HSE06 predicts that NaAg3Ga20S32 (I-42m, no. 121) has a calculated SOC-corrected band gap of 2.39 eV, a density of 3.66 g/cm³ and an energy relative to competing phases of 9 meV per atom.
r2SCAN predicts that Ba2PtO3 (Imm2, no. 44) has an enthalpy of formation of -2.19 eV atom⁻¹.
r2SCAN+rVV10 gives a (001)-oriented surface of RbAu2Bi4 (P4_2/mnm, no. 136) a surface energy per unit area of 0.48 J/m2.
r2SCAN+rVV10 predicts that Cs2CuNbSe4 (Fddd, no. 70) has an enthalpy of formation of -1.16 eV atom⁻¹.
r2SCAN gives YCuIn (P-62m, no. 189) a shear modulus of 45 GPa and a modulus of elasticity of 115 GPa.
r2SCAN+rVV10 gives YMg6Zr (P4/mmm, no. 123) a total magnetic moment per atom of 0.00 μB/atom.
r2SCAN+rVV10 gives CaLa2Se4 (I-42d, no. 122) a total magnetic moment per atom of 0.00 μB/atom.
HSE06 gives Ta3O2 (Aem2, no. 39) an enthalpy of formation of -1.60 eV atom⁻¹.
r2SCAN+rVV10 predicts that Pb3GeO5 (P21) has a calculated bandgap energy of 2.73 eV.
r2SCAN+rVV10, against HSE06's band edges gives the point defect Fe_i in Bi7RhBr8 (P2_1/c, no. 14) a donor level below the CBM of 0.62 eV, an acceptor level above the VBM of 0.68 eV and an ionisation energy of the defect's deepest level with respect to the closer band edge of 0.64 eV.
r2SCAN gives LiPt3B (P-62m, no. 189) an enthalpy of formation of -0.55 eV atom⁻¹.
band alignment in G0W0 (on r2SCAN's bands) gives a (11-20)-oriented surface of Mg2InTaO6 (R3, no. 146) (remark: from the mean of two faces 0.4 eV apart; a learned potential puts a cut that couldn't be used 0.25 J/m² lower) an IP (G0W0) of 8.77 eV and an electron affinity χ of the lowest-energy surface from G_0W_0 of 2.47 eV.
r2SCAN+rVV10 gives ScZr3 (P6_3/mmc, no. 194) (spin-paired calculation) a density of 5.67 g/cm³, a cohesive energy (E_coh) of 5.55 eV atom⁻¹ and a N(E_F) of 0.696 per eV per atom.
r2SCAN gives SrMg4Ag2 (I4/mmm, no. 139) a mean atomic volume of 22.7 Å³/atom.
r2SCAN+rVV10 gives anhydrite (calcium sulphate) an enthalpy of formation of -2.45 eV atom⁻¹. Experiment gives it a formation enthalpy of -342.4 kcal/mol (anhydrite, 298 K).
HSE06 predicts that barium fluoride phosphate (P6_3/m, no. 176) has a calculated min. direct gap of 7.04 eV.